{"formula": "H-covered Si(001)-2×1", "case": "band of the bend of GeH bonded to two Si (the lower in wavenumber of 2 such; one mode per cell) at the reacting site after the step H* + H* → H2(g) (with both atoms from the first of two neighbouring top atoms that aren't dimerised (SiH-H and GeH-H); each site atom also has an outer H), 2.4 nm² cell", "xc": "r2SCAN+rVV10", "remark": "not checked against measurements; the product may have lower forms", "IR intensity per cell with the field normal to the surface [km/mol]": 0.1}
{"formula": "hydroxylated m-HfO2(-111) surface (OH coverage: 2.3 nm⁻² terminal, 2.3 nm⁻² bridging)", "case": "band of the symmetric Si-Cl stretch of Cl bonded to Si (mixed with the Hf-O stretch of O bonded to Hf and Si; Si-Si stretch of Si bonded to three Cl and Si; the higher in wavenumber of 2 such; one mode per cell) at the reacting site after the step O-H* + Si2Cl6 → O-Si(SiCl3)Cl2* + HCl (SiCl3 = trichlorosilyl), cell area 1.3 nm²", "xc": "PBEsol", "remark": "not checked against measurements; the product may have lower forms", "IR intensity per cell with the field normal to the surface [km/mol]": 120}
{"formula": "amorphous SiO2 surface with 4.1 OH groups per nm²", "case": "band of the O-H stretch of hydrogen-bonded OH bonded to Si (the 2nd highest in wavenumber of 3 such; one mode per cell) at the reacting site before the step O-H* + (O)2Hf(NEtMe)2* → (O)3Hf(NEtMe)* + HNEtMe (earlier: Hf(NEtMe)4 binds at O-H and loses NEtMe as HNEtMe, then the grafted group loses NEtMe as HNEtMe to another O-H), cell area 1.5 nm²", "xc": "PBEsol", "remark": "not checked against measurements; one small patch, and a learned potential made the glass; rough, from few k-points", "absolute IR intensity A per cell (E ∥ surface, both directions summed) [km/mol]": 1100}
{"formula": "amorphous Si3N4 with 4.3 F and 4.3 NH per nm²", "case": "band of the N-H stretch of hydrogen-bonded NH bonded to two Si (2 modes per cell), cell area 1.2 nm²", "xc": "PBEsol", "remark": "not checked against measurements; one small patch, and a learned potential made the glass; rough, from few k-points", "absolute IR intensity A per cell (E ∥ surface, both directions summed) [km/mol]": 130}